Crystal & Space group & System & Method & Remark & Result \\
\hline
HCl adsorbed on Cu(100), with half a layer of Cl in fourfold hollows (c(2×2)) & - & coverage 0.99 per nm², intact & r2SCAN+rVV10 & - & net QTAIM charge of the adsorbate -0.01 e; Δφ upon adsorption 0.30 eV \\
monoclinic hafnium dioxide & P2_1/c, no. 14 & P_{O}, charge +2, spin 1/2, on the O site with 3 Hf at a mean 2.08 Å, about C1 symmetry, nucleus: O with 1 P at 1.69 Å and 3 Hf at 2.20 to 2.26 Å, 1.69 Å from the atom with the most spin & DD-PBE0 on HSE06 geometries & this charge is never the stable one & ¹⁷O Fermi contact term -15.2 MHz; anisotropic ¹⁷O hyperfine coupling constant b (A∥ = a + 2b) -11.2 MHz; ¹⁷O quadrupolar coupling constant C_Q -4.77 MHz; local spin population from Voronoi analysis 0.065 electrons \\
the gas-phase reaction NHCl2 → NHCl + Cl & - & - & a collision-limit estimate on ωB97M-V//PBE0-D3(BJ) & not checked against measurements & log10 of the upper limit to the high-pressure-limit rate constant (s⁻¹) at 200 °C -5.4; log10 of the upper limit to the high-pressure-limit rate constant (s⁻¹) at 300 °C -1.5; log10 of the upper limit to the high-pressure-limit rate constant (s⁻¹) at 400 °C 1.2 \\
an isolated pair of neutral Ag and Lu atoms & - & lowest electronic state found, positive if the Lu end is positive & scalar-relativistic r2SCAN & - & electric dipole moment μ(r = 0.9 Å) 4.56 D; electric dipole moment μ(r = 1 Å) 4.62 D; electric dipole moment μ(r = 1.1 Å) 4.64 D; electric dipole moment μ(r = 1.2 Å) 4.55 D; electric dipole moment μ(r = 1.3 Å) 4.41 D; electric dipole moment μ(r = 1.4 Å) 2.37 D \\
SiH3SiH2* fragmentation step giving SiH3* + SiH2* on an Mo(111) slab & - & - & rev-vdW-DF2 & this method missed its lab check & activation barrier relative to the adsorbed reactant 0.16 eV \\
N DB (two Si backbonds) + H near the Si3N4/Si(001) interface & - & 0.7 Å deep in Si, measured from interface 1 & HISS & one site in one model; a lower structure may be missing; the same calculation in HSE06 missed its lab check & H binding energy with respect to the isolated atom, Fermi energy at the centre of the Si band gap (positive if binding is favourable) 3.84 eV; BE relative to gas-phase atomic H (E_C − E_F = 0 in Si, positive = favorable binding) 3.14 eV \\
the gas-phase dissociation AlH2(NH3)⁻ (in loosely held pieces) → AlH2⁻ + NH3 & - & - & ωB97M-V//ωB97X-D3(BJ) & not checked against measurements & dissociation energy at 0 K 0.24 eV \\
a-In-Zn-O (cation ratio In:Zn = 2:1) & - & Zn atom (bonded to 5 O; 3.92 Å from the defect) at an O vacancy (charge +2; the missing O was bonded to 1 In and 3 Zn; nearest metals Zn at 2.0 Å, Zn at 2.0 Å, Zn at 2.3 Å, In at 2.7 Å and In at 3.3 Å) & r²SCAN & not checked against measurements; a learned potential made the glass; without the cell's charged background, about 0.2 eV higher per unit of positive charge; with the core hole its sign may differ & Zn 1s BE shift (initial state only) vs. mean Zn BE of the defect-free film -0.47 eV; initial-state contribution to the Zn 1s binding energy shift, referenced to the same atom with no defect present 0.14 eV \\
[WO2(C2H4NO2)(OH)2]⁻(aq) & - & distorted octahedral, singlet, ligand bound by 1 amine N and 1 carboxyl O; ligand, in any protonation state: glycinate & B3LYP-D4/C-PCM with no outer waters & - & bond distance d(O–H) for the H with the most positive atomic charge 0.969 Å; zero-point energy 269.5 kJ mol⁻¹; coordination number of the W center 6 \\
In-Ga-Zn oxide (amorphous, 2:3:1 metal atomic ratio) & - & O atom (bonded to 1 In and 2 Ga; 3.00 Å from the defect) at an O vacancy (charge +2; the missing O was bonded to 1 In, 1 Ga and 1 Zn; nearest metals In at 2.8 Å, Zn at 2.9 Å, Ga at 3.1 Å, In at 3.3 Å and Ga at 3.5 Å) & r²SCAN & not checked against measurements; a learned potential made the glass; includes a lasting rearrangement of the glass; without the cell's charged background, about 0.2 eV higher per unit of positive charge; with the core hole its sign may differ & O 1s BE shift (initial state only) vs. mean O BE of the defect-free film 0.39 eV; initial-state contribution to the O 1s binding energy shift, referenced to the same atom with no defect present 0.09 eV \\
cubic calcium difluoride & - & Na_{Ca}, lowest-energy structure taken separately for each charge & DD-r2SCAN & not checked against measurements & Ω_rel for q = -1 with E_F at the valence-band maximum 3.6 Å3; relaxation volume of the defect with charge -1, electron chemical potential at the CBM -7.8 Å3; ∂E^f/∂ε_biax, (001) plane, tensile ε > 0, q = -1, E_F = VBM -30 meV/%; strain derivative of the defect formation energy under uniaxial tension along [110], charge state -1, Fermi level at the VBM -8 meV/% \\
formation of Si(OSiH3)3(OP(O)(OH)2) and SiH3(OH) from H3PO4 and Si(OSiH3)4 in water & - & solutes in molecular (undissociated) form, 1 M in pure water, implicit solvation only & PBE0-D3(BJ)/SMD//B3LYP-D4 & checked against only a few measurements & free energy of reaction ΔG_r (T = 25 °C) 15.1 kJ mol⁻¹ \\
Cl/Si(100)-(2×1) (two Cl per dimer, one on each atom) & - & one impact of a neutral 15 eV Ar atom, incident along the normal, aimed at a point 0.1 Å from the highest atom, which is Cl, on a line that passes 0.10 Å from Cl 1.9 Å above the top and 0.67 Å from Si at the top, slab at 0 K & r2SCAN molecular dynamics & one trajectory, not a mean & max. Ar depth relative to the highest host atom (positive below, negative above) -3.30 Å; r_min(projectile–Cl) over the trajectory 1.77 Å; largest recoil energy imparted to any one silicon atom of the target 6.53 eV; largest recoil energy imparted to any one chlorine atom of the target 6.25 eV \\
NbRh & Pmma, no. 51 & r²SCAN geometry, b < c < a setting & r2SCAN + Boltzmann transport with a constant relaxation time & this method missed its lab check on Hall coefficients for a constant mean free path & ordinary low-field Hall coefficient R_H for B ∥ a at 295 K (negative for electrons) 0.941 ×10⁻¹⁰ m³/C; ordinary R_H at 295 K (H ∥ b, low-field limit, negative if electron-like) 2.02 ×10⁻¹⁰ m³/C; weak-field ordinary Hall constant at 295 K for a c-axis field (positive if hole-like) 1.43 ×10⁻¹⁰ m³/C; direction-averaged ordinary low-field Hall coefficient R_H at 295 K (negative for electrons) 1.46 ×10⁻¹⁰ m³/C \\
HF pathway for Si–N cleavage of the SiO_xN_y model cluster Si(OSiH3)3-NHSiH3 in water & - & plus 3 explicit H2O, etchant conc. 1 M, proceeding associatively & LC-ωPBE-D3(BJ)/SMD//B3LYP-D4 & this method missed its lab check; the change with temperature is unreliable; ωB97M-V's Si-N barriers are far below those from measured etch rates & log10 of the Eyring rate constant per bond (s⁻¹) at 80 °C and 1 M etchant 2.3 \\
gaseous IrH(acac)(cod)I & - & acac: acetylacetonate, cod: 1,5-cyclooctadiene & ωB97X-D3(BJ) & - & dipole moment μ 5.59 D \\